Relaxed structures from a DFT study of an ordered monolayer of the alkene C14H28 (C-H* + R-CH=CH2 → C-CH2CH2R*, R = dodecyl) on diamond(111), with one H on each top C atom

They can include metastable forms, forms that only their symmetry keeps from distorting, and reference structures, such as a clean host or a free molecule. Many lattices were held, and may come from another functional. Learned potentials proposed many of the starting structures, and made any amorphous part.

A slab (44 C and 38 H atoms), relaxed in rev-vdW-DF2 with the first 15 atoms held:
82
Lattice="-6.2885 2.1784 0 0 -4.3568 0 0 0 48" pbc="T T F"
H -1.258 -3.631 1
H -5.031 -1.452 1
H -2.515 -1.452 1
H 0 -1.452 1
H -3.773 0.726 1
C -1.258 -3.631 2.101
C -5.031 -1.452 2.101
C -2.515 -1.452 2.101
C 0 -1.452 2.101
C -3.773 0.726 2.101
C -3.773 -2.178 2.615
C -1.258 -2.178 2.615
C -5.031 0 2.615
C -2.515 0 2.615
C 0 0 2.615
C -3.77 -2.179 4.157
C -1.258 -2.178 4.167
C -5.033 -0.001 4.159
C -2.513 0 4.16
C -0.003 0.001 4.159
C -2.511 -2.909 4.681
C -0.006 -2.909 4.682
C -3.772 -0.726 4.667
C -1.258 -0.721 4.685
C -5.031 1.455 4.661
C -2.519 -2.909 6.239
C -0.003 -2.908 6.243
C -3.773 -0.725 6.209
C -1.259 -0.724 6.25
C -5.03 1.455 6.196
C -5.019 -1.454 6.7
C -2.524 -1.458 6.712
C -6.274 0.73 6.7
C -3.788 0.728 6.696
C -1.275 -3.632 6.802
H -4.963 -1.462 7.809
H -2.556 -1.48 7.815
H -6.199 0.742 7.8
H -3.843 0.741 7.799
C -1.163 -3.599 8.378
H -0.297 -4.231 8.617
H -0.825 -2.592 8.652
H -2.976 -0.32 9.142
C -2.211 0.397 9.469
H -2.766 -3.055 9.788
H -1 -1.161 10.302
H -6.112 -1.015 10.603
C -1.488 -0.239 10.67
C -0.425 -3.733 11.358
H -2.228 -0.572 11.422
H -5.246 1.24 11.578
H -0.916 -2.952 11.969
H -4.183 -0.898 12.207
C -5.757 1.982 12.224
C -4.707 -1.533 12.947
H -3.148 -3.03 13.003
H -0.04 -0.788 12.965
H -5.208 -0.831 13.641
C -3.681 -2.368 13.713
H -2.14 -0.85 13.796
H -4.208 1.312 14.414
H -1.093 -3.02 14.531
C -2.664 -1.533 14.491
C -1.637 -2.374 15.247
H -3.199 -0.877 15.204
H -0.106 -0.848 15.365
H -2.164 -3.068 15.931
C -0.631 -1.545 16.046
H -5.349 -0.853 16.075
H -1.174 -0.903 16.767
C -5.892 -0.212 16.797
H -4.359 1.311 16.919
H -0.128 -3.088 17.477
H -3.338 -0.893 17.614
C -4.885 0.612 17.599
C -3.858 -0.243 18.341
H -5.428 1.249 18.323
H -2.277 -3.097 18.457
H -4.386 -0.927 19.029
C -2.829 0.574 19.122
H -2.092 -0.077 19.62
H -3.313 -3.168 19.899

A slab (30 C and 10 H atoms), relaxed in rev-vdW-DF2 with the first 15 atoms held:
40
Lattice="-6.2885 2.1784 0 0 -4.3568 0 0 0 48" pbc="T T F"
H -1.258 -3.631 1
H -5.031 -1.452 1
H -2.515 -1.452 1
H 0 -1.452 1
H -3.773 0.726 1
C -1.258 -3.631 2.101
C -5.031 -1.452 2.101
C -2.515 -1.452 2.101
C 0 -1.452 2.101
C -3.773 0.726 2.101
C -3.773 -2.178 2.615
C -1.258 -2.178 2.615
C -5.031 0 2.615
C -2.515 0 2.615
C 0 0 2.615
C -3.773 -2.178 4.16
C -1.258 -2.178 4.16
C -5.031 0 4.16
C -2.516 0 4.16
C 0 0 4.161
C -2.516 -2.905 4.674
C 0 -2.904 4.674
C -3.773 -0.726 4.675
C -1.258 -0.726 4.675
C -5.031 1.452 4.675
C -2.516 -2.905 6.227
C 0 -2.905 6.227
C -3.773 -0.726 6.228
C -1.258 -0.726 6.227
C -5.031 1.452 6.227
C -1.258 -3.63 6.716
C -5.031 -1.452 6.716
C -2.515 -1.452 6.716
C 0 -1.452 6.716
C -3.773 0.726 6.716
H -1.258 -3.63 7.831
H -5.031 -1.453 7.831
H -2.515 -1.453 7.831
H 0 -1.453 7.831
H -3.773 0.727 7.831
